Calculations on triclinic copper antimony disulphide (CuSbS2) [No. 2] with r²SCAN+rVV10 yield a nearest-neighbour bond length d(Cu–S) of 2.20 Å and a nearest-neighbour bond length d(Sb–S) of 2.47 Å.
Calculations on K2MnTe2 [Ibam] with DFT-HSE06 yield a calculated smallest direct band-gap energy Eg,dir of 3.43 eV and a calculated band gap in the presence of spin-orbit coupling of 3.15 eV.
Calculations on triclinic Cl6K2RbTi [No. 1] with r²SCAN+U+rVV10 yield an average electron effective mass of 24.00 mₑ.
Calculations on CaRuIn5 [P4/mmm] with DFT-r2SCAN yield a nearest-neighbour bond length d(Ru–In) of 2.76 Å, an In–In nearest-neighbor distance of 2.95 Å and a nearest-neighbour bond length d(Ca–In) of 3.26 Å.